crystal & space group & theory & modulus of rigidity [GPa] & modulus of elasticity in tension [GPa] \\
\hline
hafnium gallium nitride Hf$_4$GaN$_2$ & No. 63 & r2SCAN & 104 & 266 \\
ThPtSn & F-43m & r2SCAN+rVV10 & 47 & 125 \\
lanthanum palladium germanide La$_3$Pd$_7$Ge$_4$ & No. 12 & r2SCAN & 40 & 107 \\
Mg4ZnSe5 & Cmc21 & r2SCAN & 19 & 51 \\
Tb-Mo-Fe compound TbMoFe$_{11}$ & No. 44 & r2SCAN & 77 & 197 \\
Li-Pd-In compound LiPd$_6$In$_8$ & No. 221 & r2SCAN & 35 & 94 \\
zirconium indium carbide Zr$_4$InC$_2$ & No. 63 & r2SCAN & 93 & 232 \\
Er5Rh2O12 & C2/m & r2SCAN & 76 & 199 \\
Bi6TaO12 & R-3 & r2SCAN & 31 & 81 \\
Cs2Ba(TeO3)2 & R-3m & r2SCAN & 11 & 30 \\
Mg-Ag-Ga compound Mg$_3$Ag$_6$Ga & No. 11 & r2SCAN & 19 & 53 \\
MnNi5 & P4/mmm & r2SCAN & 100 & 256 \\
platinum silicide Pt$_4$Si & No. 129 & r2SCAN & 72 & 197 \\
barium nickel oxide BaNi$_4$O$_8$ & No. 166 & r2SCAN+U & 46 & 119 \\
dolomite-type BaSn(BO$_3$)$_2$ & - & r2SCAN & 43 & 114 \\
Nb-Ru-Cd compound Nb$_2$Ru$_3$Cd & No. 164 & r2SCAN & 94 & 247 \\
TbAsO$_4$ & No. 141 & r2SCAN & 59 & 156 \\
Ti-In-Bi compound Ti$_6$InBi & No. 200 & PBEsol & 32 & 88 \\
scandium vanadium oxide ScVO$_3$ & No. 73 & r2SCAN+U & 87 & 228 \\
calcium thallium nitride Ca$_7$Tl$_3$N$_2$ & No. 65 & r2SCAN & 33 & 80 \\
Nb-Pt compound NbPt$_2$ & No. 71 & PBEsol & 124 & 323 \\
ordered Cd$_{0.2}$Zn$_{0.8}$Te & No. 82 & r2SCAN+rVV10 & 22 & 58 \\
Dy6Fe2In & Immm & r2SCAN & 27 & 70 \\
ilmenite-type ZnGeO3 & R-3 & PBEsol & 55 & 151 \\
scandium zirconium telluride Sc$_2$ZrTe$_4$ & No. 12 & r2SCAN & 32 & 79 \\
garnet-type Ca$_3$Sc$_2$Ge$_3$O$_{12}$ & - & r2SCAN & 71 & 180 \\
magnesium manganese selenide Mg$_3$MnSe$_4$ & No. 215 & r2SCAN+rVV10 & 16 & 44 \\
yttrium bismuth sulfide Y$_4$BiS$_2$ & No. 63 & r2SCAN & 40 & 102 \\
PrPtSn & P-62m & r2SCAN & 51 & 133 \\
MgCr2Se4 & Fd-3m & r2SCAN & 29 & 77 \\
K-Au-Ga compound KAu$_3$Ga$_4$ & No. 123 & r2SCAN+rVV10 & 15 & 43 \\
Mo2TcSe4 & P-1 & r2SCAN+rVV10 & 24 & 62 \\